{"formula": "Sn2GeSe6", "sg": "C2/m, no. 12", "case": "atomically thin sheet, 1 layer", "xc": "DFT (r2SCAN)", "remark": "doubtful: it includes the strain energy of another functional's geometry", "enthalpy of formation [eV atom⁻¹]": -0.31}
{"formula": "ordered ZnTe0.25Se0.75", "sg": "P-43m, no. 215", "xc": "DFT (PBE)", "enthalpy of formation [eV atom⁻¹]": -0.63}
{"formula": "Li4AsP3Se8", "sg": "Cm, no. 8", "xc": "PET-OMat-S (machine-learned potential)", "enthalpy of formation [eV atom⁻¹]": -0.51}
{"formula": "Si4Ge2As3P3", "case": "sheet", "xc": "PET-OMAD-S (machine-learned potential)", "enthalpy of formation [eV atom⁻¹]": -0.05}